| crystal | symmetry | functional | remark | result |
|---|---|---|---|---|
| Cd4ZnTe5 | I-4m2 | PET-OMAD-S (machine-learned potential) | without LO-TO splitting | top zone-centre optical mode 179 cm^-1 |
| Hf2WB2 | P4/mbm | GGA-PBEsol | - | room-temperature resistivity 14 μΩ cm |
| SnGe5Pb2 | Cmm2 | rVV10 | - | volume 31 Å³ per atom |
| KSe | Immm | GGA-PBEsol | - | E_form -0.9 eV/atom |